Formula, Symmetry, Method, Result
FeIBr, P2221, r2SCAN+rVV10, largest atomic magnetic moment 3.37 μB; magnetisation μ0M 0.00 T; FM stabilisation energy against the most favourable competing order -41 meV per magnetic atom
Ge knock-out event in SiC at −2% lattice strain, -, PBEsol Born-Oppenheimer dynamics with relativistic knock-on kinematics, knock-on threshold electron energy 527 keV
MgGeS₃, Cc, r2SCAN meta-GGA, crystal density 2.86 g/cm³; decomposition energy (negative if stable) 64 meV per atom; crystal binding energy relative to isolated atoms 3.77 eV atom⁻¹
NaLaVO4, P4/nmm, r2SCAN meta-GGA, crystal density 5.14 g/cm³; decomposition energy (negative if stable) 36 meV per atom; crystal binding energy relative to isolated atoms 5.96 eV atom⁻¹